Calculated properties

We ran rVV10 on a two-dimensional structure of Br1 Cr1 Se1 (space group Pmmn) (2 layers) and found that its largest spin moment on one atom is 2.964 μB, its magnetocrystalline anisotropy (positive for an easy axis) is -0.031 meV/atom, its magnetocrystalline anisotropy per area of the film (positive for an easy axis) is -0.318 mJ/m² and its orbital moment of the most magnetic element is 0.002 μB. When a film with its surfaces parallel to the (110) planes of In1 Pd8 (about 12 Å thick ({100} on the underlying cubic axes), with Pt for the outermost Pd) is calculated with r2SCAN meta-GGA, the work function is 5.7 eV. We ran r2SCAN meta-GGA on the (010) surface of La3Rh2In3 (space group C2/m) (11.9 Å film) and found that its mean distance to the nearest neighbour is 2.759 Å, its distance between the film's outermost nuclei is 9.950 Å and its shortest distance between two atoms is 2.437 Å. When L21 Rh2NiSn is calculated with optPBE-vdW, the density of states within about 0.2 eV of the Fermi level is 1.278 states/eV per atom, the mean Fermi velocity is 1.878 10⁵ m/s, the spin polarisation near the Fermi level is -68.27 % and the largest spin moment on one atom is 0.575 μB. When Eu1 Ir2 (space group Fd-3m) is calculated with mBEEF, the net moment is 2.1 μB/atom. When a two-dimensional structure of Mo2 Nb2 S10 W1 (space group Cm) (1 layer) is calculated with HSEsol, the computed band gap is 0.0 eV. We ran MACE-MPA-0 (machine-learned potential) on Al5 Nb1 Ru6 (space group Immm) and found that its bulk modulus is 216 GPa. When the (11-20) surface of Ca1 O3 Zr1 (space group R3c) (8.4 Å film) is calculated with DFT (PBEsol), the electron affinity is 2.2 eV. We ran DFT (PBEsol) on a neutral Nb vacancy (8-fold site) in Nb3Ru5B2 (space group P4/mbm) (40-atom cell, from the pure elements) (remark: doubtful) and found that its defect formation energy is 2.9 eV. We ran HSE06 hybrid DFT on a neutral Bi antisite on the Te site (BiTe) in Bi2 La3 Te1 (space group Immm) (30-atom cell) and found that its density of states within about 0.4 eV of the Fermi level is 0.308 states/eV per atom. We ran r2SCAN+rVV10 on the (0 1 0) surface of Ca1 Pb2 Te3 (space group Immm) (16.0 Å film) and found that its surface energy is 0.4 J/m2. When a neutral native Fr interstitial (Fr(i)) in Cl1 Fr2 H1 (space group R-3m) (28-atom cell) is calculated with DFT (PBEsol) (remark: doubtful: the moment doesn't fit the electron count, so bands are partly filled on this k-mesh), the net spin moment of the cell is 0.750 μB and the largest spin moment on one atom is 0.013 μB.